Calculated properties

[r2SCAN] amorphous In-Ga-Zn-O (In:Ga:Zn = 2:2:1), O atom (bonded to 1 In and 2 Ga; 3.50 Å from the defect) at interstitial H (charge -1; as H on metal; nearest metals Ga at 1.7 Å, Zn at 1.7 Å, In at 3.0 Å, Ga at 3.0 Å and In at 3.2 Å) (remark: not checked against measurements; a learned potential made the glass; usually not the lowest form at this charge; includes a lasting rearrangement of the glass; without the cell's charged background, about 0.2 eV higher per unit of positive charge; with the core hole its sign may differ): initial-state O 1s binding-energy shift (relative to its element's mean in the defect-free film) = -0.21 eV, initial-state O 1s binding-energy shift (relative to the same atom without the defect) = 0.16 eV
[r2SCAN] low-density non-crystalline InGaZnO4 (mass density 4.75 g/cm³), O atom (bonded to 1 In, 1 Ga and 1 Zn; 3.79 Å from the defect) at an O vacancy (charge 0; the missing O was bonded to 2 In, 1 Ga and 1 Zn; nearest metals Ga at 2.0 Å, Zn at 2.5 Å, In at 2.6 Å, In at 2.9 Å and Zn at 3.3 Å) (remark: not checked against measurements; a learned potential made the glass; with the core hole its sign may differ): initial-state O 1s binding-energy shift (relative to its element's mean in the defect-free film) = -0.33 eV, initial-state O 1s binding-energy shift (relative to the same atom without the defect) = 0.08 eV
[r2SCAN] amorphous In-Ga-Zn-O (In:Ga:Zn = 3:1:2), O atom (bonded to 3 In; 3.34 Å from the defect) at an O vacancy (charge 0; the missing O was bonded to 2 In and 1 Ga; nearest metals In at 1.7 Å, In at 1.9 Å, Ga at 2.3 Å, In at 3.3 Å and In at 3.7 Å) (remark: not checked against measurements; a learned potential made the glass; it may ionize in a larger cell; with the core hole its sign may differ): initial-state O 1s binding-energy shift (relative to its element's mean in the defect-free film) = -0.31 eV, initial-state O 1s binding-energy shift (relative to the same atom without the defect) = -0.23 eV
[r2SCAN] amorphous In-Ga-Zn-O (In:Ga:Zn = 1:1:2), O atom (bonded to 2 In and 2 Zn; 3.97 Å from the defect) at an O vacancy (charge 0; the missing O was bonded to 2 Ga and 1 Zn; nearest metals Ga at 1.4 Å, Ga at 1.4 Å, Zn at 2.1 Å, In at 3.1 Å and Zn at 3.2 Å) (remark: not checked against measurements; a learned potential made the glass; with the core hole its sign may differ): initial-state O 1s binding-energy shift (relative to its element's mean in the defect-free film) = -0.18 eV, initial-state O 1s binding-energy shift (relative to the same atom without the defect) = 0.04 eV
[r2SCAN] amorphous In-Ga oxide (In:Ga = 2:1), O atom (of a hydroxyl; neighbours Ga at 1.92 Å (which has 5 O), In at 2.11 Å (6 O); H at 0.967 Å; 0.97 Å from the defect) at interstitial H (charge -1; as a hydroxyl; nearest metals Ga at 2.4 Å, In at 2.6 Å, In at 2.6 Å, Ga at 2.8 Å and In at 2.9 Å) (remark: not checked against measurements; a learned potential made the glass; metals trap two of the electrons, and in HSE06 such forms are almost never as stable as charge +1; without the cell's charged background, about 0.2 eV higher per unit of positive charge; with the core hole its sign may differ): initial-state O 1s binding-energy shift (relative to its element's mean in the defect-free film) = 0.91 eV, initial-state O 1s binding-energy shift (relative to the same atom without the defect) = 1.00 eV
[r2SCAN] amorphous In-Ga-Zn-O (In:Ga:Zn = 4:2:3), O atom (bonded to 2 In and 2 Ga; to 2 In and 1 Ga without the defect; 3.21 Å from the defect) at an O vacancy (charge 0; the missing O was bonded to 2 In and 1 Ga; nearest metals Ga at 1.6 Å, In at 1.8 Å, In at 1.9 Å, In at 3.1 Å and Ga at 3.3 Å) (remark: not checked against measurements; a learned potential made the glass; with the core hole its sign may differ): initial-state O 1s binding-energy shift (relative to its element's mean in the defect-free film) = 0.37 eV, initial-state O 1s binding-energy shift (relative to the same atom without the defect) = 0.07 eV
[r2SCAN] amorphous In-Ga-Zn oxide (In:Ga:Zn = 3:2:1), O atom (bonded to 1 In, 1 Ga and 1 Zn; 3.21 Å from the defect) at an O vacancy holding one H (charge -1; as H on metal; the missing O was bonded to 2 In and 1 Zn; nearest metals In at 2.0 Å, Zn at 2.3 Å, In at 2.5 Å, Ga at 2.8 Å and Ga at 3.4 Å) (remark: not checked against measurements; a learned potential made the glass; it may ionize in a larger cell; metals trap two of the electrons, and in HSE06 such forms are almost never as stable as charge +1; without the cell's charged background, about 0.2 eV higher per unit of positive charge; with the core hole its sign may differ): initial-state O 1s binding-energy shift (relative to its element's mean in the defect-free film) = -0.20 eV, initial-state O 1s binding-energy shift (relative to the same atom without the defect) = 0.21 eV
[r2SCAN] amorphous Ga-Zn oxide (Ga:Zn = 2:1), O atom (bonded to 2 Ga and 1 Zn; 2.68 Å from the defect) at interstitial H (charge -1; as H on metal; nearest metals Zn at 1.6 Å, Zn at 1.7 Å, Zn at 2.4 Å, Zn at 2.8 Å and Ga at 3.5 Å) (remark: not checked against measurements; a learned potential made the glass; usually not the lowest form at this charge; includes a lasting rearrangement of the glass; without the cell's charged background, about 0.2 eV higher per unit of positive charge; with the core hole its sign may differ): initial-state O 1s binding-energy shift (relative to its element's mean in the defect-free film) = -0.26 eV, initial-state O 1s binding-energy shift (relative to the same atom without the defect) = -0.11 eV
[r2SCAN] amorphous In2O3 (a-In2O3), O atom (bonded to 4 In; 2.98 Å from the defect) (the lower in shift of 2 such) at an O vacancy holding one H (charge +1; as H on metal; the missing O was bonded to 3 In; nearest metals In at 2.3 Å, In at 2.7 Å, In at 2.8 Å, In at 2.8 Å and In at 3.6 Å) (remark: not checked against measurements; a learned potential made the glass; without the cell's charged background, about 0.2 eV higher per unit of positive charge; with the core hole its sign may differ): initial-state O 1s binding-energy shift (relative to its element's mean in the defect-free film) = 0.04 eV, initial-state O 1s binding-energy shift (relative to the same atom without the defect) = -0.04 eV
[r2SCAN] amorphous In-Zn oxide (In:Zn = 5:1), O atom (bonded to 3 In and 1 Zn; to 4 In without the defect; 3.46 Å from the defect) at an O vacancy (charge 0; the missing O was bonded to 4 In; nearest metals In at 1.8 Å, In at 2.0 Å, In at 2.8 Å, In at 2.8 Å and In at 3.7 Å) (remark: not checked against measurements; a learned potential made the glass; the structure isn't a minimum in HSE06; it may ionize in a larger cell; includes a lasting rearrangement of the glass; with the core hole its sign may differ): initial-state O 1s binding-energy shift (relative to its element's mean in the defect-free film) = -0.51 eV, initial-state O 1s binding-energy shift (relative to the same atom without the defect) = -0.14 eV
[r2SCAN] a-InZnO (In:Zn = 1:1), O atom (bonded to 3 In and 1 Zn; 3.79 Å from the defect) at an O vacancy (charge 0; the missing O was bonded to 1 In and 3 Zn; nearest metals Zn at 1.4 Å, Zn at 1.8 Å, Zn at 1.9 Å, In at 2.3 Å and Zn at 3.0 Å) (remark: not checked against measurements; a learned potential made the glass; with the core hole its sign may differ): initial-state O 1s binding-energy shift (relative to its element's mean in the defect-free film) = -0.50 eV, initial-state O 1s binding-energy shift (relative to the same atom without the defect) = -0.04 eV
[r2SCAN] amorphous In-Ga-Zn-O (In:Ga:Zn = 2:1:1), O atom (bonded to 2 In and 1 Ga; 2.97 Å from the defect) at interstitial H (charge -1; as H on metal; nearest metals Ga at 1.6 Å, In at 2.1 Å, Ga at 2.9 Å, Ga at 3.3 Å and Ga at 3.7 Å) (remark: not checked against measurements; a learned potential made the glass; usually not the lowest form at this charge; includes a lasting rearrangement of the glass; without the cell's charged background, about 0.2 eV higher per unit of positive charge; with the core hole its sign may differ): initial-state O 1s binding-energy shift (relative to its element's mean in the defect-free film) = -0.50 eV, initial-state O 1s binding-energy shift (relative to the same atom without the defect) = -0.32 eV
[r2SCAN] amorphous In-Ga-Zn-O (In:Ga:Zn = 3:1:1), O atom (bonded to 2 In, 1 Ga and 1 Zn; 3.99 Å from the defect) at an O vacancy holding one H (charge +1; as H on metal; the missing O was bonded to 1 In and 3 Zn; nearest metals Zn at 2.0 Å, Zn at 2.1 Å, Zn at 2.4 Å, In at 2.5 Å and In at 3.0 Å) (remark: not checked against measurements; a learned potential made the glass; without the cell's charged background, about 0.2 eV higher per unit of positive charge; with the core hole its sign may differ): initial-state O 1s binding-energy shift (relative to its element's mean in the defect-free film) = 0.68 eV, initial-state O 1s binding-energy shift (relative to the same atom without the defect) = 0.50 eV
[r2SCAN] amorphous In-Ga-Zn oxide (In:Ga:Zn = 1:3:6), O atom (bonded to 1 Ga and 3 Zn; 3.30 Å from the defect) at an O vacancy holding two H (charge 0; as two H on metals; the missing O was bonded to 1 In, 1 Ga and 1 Zn; nearest metals Ga at 2.2 Å, Zn at 2.2 Å, In at 2.3 Å, Zn at 3.3 Å and Zn at 3.5 Å) (remark: not checked against measurements; a learned potential made the glass; with the core hole its sign may differ): initial-state O 1s binding-energy shift (relative to its element's mean in the defect-free film) = 0.39 eV, initial-state O 1s binding-energy shift (relative to the same atom without the defect) = 0.02 eV
[r2SCAN] amorphous In-Ga oxide (In:Ga = 1:1), O atom (bonded to 2 In and 1 Ga; 2.83 Å from the defect) at an O vacancy holding one H (charge -1; as H on metal; the missing O was bonded to 3 In; nearest metals In at 1.7 Å, In at 1.9 Å, In at 2.4 Å, Ga at 3.4 Å and In at 3.4 Å) (remark: not checked against measurements; a learned potential made the glass; metals trap two of the electrons, and in HSE06 such forms are almost never as stable as charge +1; without the cell's charged background, about 0.2 eV higher per unit of positive charge; with the core hole its sign may differ): initial-state O 1s binding-energy shift (relative to its element's mean in the defect-free film) = -0.47 eV, initial-state O 1s binding-energy shift (relative to the same atom without the defect) = 0.08 eV
[r2SCAN] amorphous In-Ga-Zn oxide (In:Ga:Zn = 2:1:2), O atom (bonded to 2 In and 2 Zn; to 1 In and 2 Zn without the defect; 3.60 Å from the defect) at interstitial H (charge -1; as H on metal; nearest metals Zn at 1.6 Å, Zn at 1.7 Å, Ga at 2.8 Å, Zn at 3.3 Å and Ga at 3.3 Å) (remark: not checked against measurements; a learned potential made the glass; usually not the lowest form at this charge; without the cell's charged background, about 0.2 eV higher per unit of positive charge; with the core hole its sign may differ): initial-state O 1s binding-energy shift (relative to its element's mean in the defect-free film) = -0.01 eV, initial-state O 1s binding-energy shift (relative to the same atom without the defect) = 0.09 eV